Computed values

Experimentally, SiC (3C, F-43m) has a formation enthalpy of -66.9 kJ/mol (300 K). LDA gives 2H-carborundum an E_f of -0.3 eV atom⁻¹.

r²SCAN predicts that a sheet of V2MoO8 (remark: doubtful) has an electron affinity χ of 7.2 eV.

PET-OMat-S (machine-learned potential) gives CsRbPdHgI6 (I-4m2, #119) a maximum zone-centre vibrational frequency of the computational cell of 189.9 1/cm.

PW91 predicts that the HfNbO4(100) surface (Pmmn, #59) (3.6 Å film) has an E_vac − EF of 3.5 eV.